| crystal | symmetry | system | method | remark | effective mass of electrons [m_0] |
|---|---|---|---|---|---|
| Mo1 Se3 Te1 W1 | P3m1, #156 | -2.25% uniaxial strain along [11-20] | rev-vdW-DF2 | doubtful | 0.52 |
| Hf2GeSiO8 | C2/m | - | r2SCAN | - | 0.43 |